Calculated properties

K$_2$SeS$_4$ (C2) by r2SCAN+rVV10 → density 2.15 g/cm³, energy above competing phases 67 meV/atom, cohesive energy 3.06 eV/atom
NaAg$_{16}$Hg$_6$RuSi$_8$O$_{32}$ (C2) by DFT-r2SCAN → density 6.95 g/cm³, energy above competing phases 105 meV/atom, cohesive energy 4.15 eV/atom
hafnium dinitride (Pa$\bar{3}$) by DFT-r2SCAN → density 10.26 g/cm³, energy above competing phases 511 meV/atom, cohesive energy 6.26 eV/atom
K2YNi4Ge4 (I4/mmm) by r2SCAN+rVV10 → density 4.82 g/cm³, cohesive energy 4.21 eV/atom, states at Fermi level 0.787 per eV per atom
Zn$_3$BeO$_4$ (P$\bar{4}$3m) by r2SCAN+rVV10 → density 5.43 g/cm³, cohesive energy 4.47 eV/atom
RaNiC$_2$ (P4/nmm) by DFT-r2SCAN → density 5.72 g/cm³, energy above competing phases 0 meV/atom, cohesive energy 5.39 eV/atom
In23RuAs7Te24Se (Cm) by r2SCAN+rVV10 → density 5.71 g/cm³, energy above competing phases 67 meV/atom, cohesive energy 3.07 eV/atom, states at Fermi level 0.00 per eV per atom
defect chalcopyrite magnesium gallium selenide by DFT-r2SCAN → density 4.45 g/cm³, energy above competing phases -15 meV/atom, cohesive energy 3.44 eV/atom
LuO(OH) (Pmn21) by DFT-r2SCAN → density 7.94 g/cm³, energy above competing phases 25 meV/atom, cohesive energy 5.90 eV/atom
CdZn$_3$In$_2$Al$_2$As$_4$S$_4$ (Cmm2) by DFT-r2SCAN → density 4.57 g/cm³, energy above competing phases 44 meV/atom, cohesive energy 3.24 eV/atom
Li$_2$HfN$_2$ (P$\bar{3}$m1) by r2SCAN+D4 → density 7.46 g/cm³, energy above competing phases -114 meV/atom
UZrC$_2$ (R$\bar{3}$m) by DFT-r2SCAN → density 10.25 g/cm³, energy above competing phases 11 meV/atom, cohesive energy 7.23 eV/atom, states at Fermi level 0.55 per eV per atom
Li$_2$MgHf$_2$N$_4$ (P6$_3$/mmc) by DFT-r2SCAN → density 7.89 g/cm³, energy above competing phases 54 meV/atom, cohesive energy 5.55 eV/atom
Ba$_2$RhPd (P$\bar{3}$m1) by DFT-r2SCAN → density 6.71 g/cm³, cohesive energy 3.77 eV/atom, states at Fermi level 0.308 per eV per atom
LiMgAlP$_2$ (P2$_1$/c) by DFT-r2SCAN → density 2.12 g/cm³, energy above competing phases 61 meV/atom, cohesive energy 3.51 eV/atom
ScTiN$_2$ (I4$_1$/amd) by DFT-r2SCAN → density 4.87 g/cm³, energy above competing phases 26 meV/atom, cohesive energy 6.61 eV/atom, states at Fermi level 0.32 per eV per atom
Ti$_6$NiCd$_2$ (I4/mmm) by DFT-r2SCAN → density 6.19 g/cm³, cohesive energy 3.98 eV/atom, states at Fermi level 0.677 per eV per atom
La$_2$Ta$_2$O$_7$Cl$_2$ (C2/m) by DFT-r2SCAN → density 6.94 g/cm³, energy above competing phases -5 meV/atom, cohesive energy 6.87 eV/atom
ScSiTe (P4/nmm) by r2SCAN+rVV10 → density 5.25 g/cm³, cohesive energy 4.66 eV/atom, states at Fermi level 0.45 per eV per atom
KTa$_2$W$_2$N$_5$ (P$\bar{6}$m2) by DFT-r2SCAN → density 12.40 g/cm³, energy above competing phases 45 meV/atom, cohesive energy 6.54 eV/atom, states at Fermi level 0.05 per eV per atom
LaNb$_4$S$_8$ (P6$_3$/mmc) by DFT-r2SCAN → density 4.45 g/cm³, energy above competing phases -9 meV/atom, cohesive energy 5.67 eV/atom, states at Fermi level 0.31 per eV per atom
ZrNbFe$_3$Rh (R3m) by DFT-r2SCAN → density 8.53 g/cm³, energy above competing phases 87 meV/atom, cohesive energy 5.48 eV/atom, states at Fermi level 0.53 per eV per atom
CsSrRu4Ge2As2 (P4/mmm) by DFT-r2SCAN → density 6.95 g/cm³, cohesive energy 4.65 eV/atom, states at Fermi level 0.381 per eV per atom
SnSO4 (Pnma) by DFT-r2SCAN → density 3.99 g/cm³, energy above competing phases 45 meV/atom, cohesive energy 4.39 eV/atom [lab value: density 4.15 g/cm³]
Cu$_4$Te$_2$SCl (I$\bar{4}$2m) by DFT-r2SCAN → density 5.60 g/cm³, energy above competing phases 12 meV/atom, cohesive energy 3.31 eV/atom, states at Fermi level 0.43 per eV per atom
LuAlO3 (P21/m) by DFT-r2SCAN → density 7.56 g/cm³, energy above competing phases 46 meV/atom, cohesive energy 6.86 eV/atom [lab value: LuAlO3 (perovskite, Pnma): density 8.34 g/cm³ (single crystal)]
Sr$_2$InN (Cmcm) by DFT-r2SCAN → density 4.83 g/cm³, energy above competing phases 18 meV/atom, cohesive energy 3.34 eV/atom, states at Fermi level 0.36 per eV per atom
AsP3 (Pm) by vdW-DF3-opt2 → density 3.41 g/cm³, energy above competing phases 45 meV/atom
Li$_{14}$MnO$_8$H (Cm) by DFT-r2SCAN → density 2.08 g/cm³, energy above competing phases 126 meV/atom, cohesive energy 3.87 eV/atom
HoNiSi$_2$ (Immm) by DFT-r2SCAN → density 7.28 g/cm³, energy above competing phases 81 meV/atom, states at Fermi level 0.34 per eV per atom
zirconium diphosphide (Pnma) by DFT-r2SCAN → density 5.03 g/cm³, cohesive energy 5.24 eV/atom, states at Fermi level 0.13 per eV per atom [lab value: density 5.098 g/cm³ (X-ray)]
LuNi$_3$Rh$_3$As$_4$ (P$\bar{6}$m2) by DFT-r2SCAN → density 10.05 g/cm³, energy above competing phases 43 meV/atom, cohesive energy 4.80 eV/atom, states at Fermi level 0.30 per eV per atom